Compound, Symmetry, Method, Remark, Result
ZnNi3B4O10, #1, Boltzmann equation in r2SCAN+U, without scattering by spins, ratio of the best direction's lattice thermal conductivity to the worst's at 300 K by the Boltzmann equation in r2SCAN+U 1.98; lattice thermal conductivity in its worst direction at 300 K by the Boltzmann equation in r2SCAN+U 3.56 W/(m K); mean lattice thermal conductivity in r2SCAN+U at 300 K 5.07 W/(m K)
ZnNi2O4, #88, Boltzmann equation in r2SCAN+U, without scattering by spins, ratio of the best direction's lattice thermal conductivity to the worst's at 300 K by the Boltzmann equation in r2SCAN+U 1.06; lattice thermal conductivity in its worst direction at 300 K by the Boltzmann equation in r2SCAN+U 21.54 W/(m K); mean lattice thermal conductivity at 300 K by the Boltzmann equation in r2SCAN+U 21.97 W/(m K)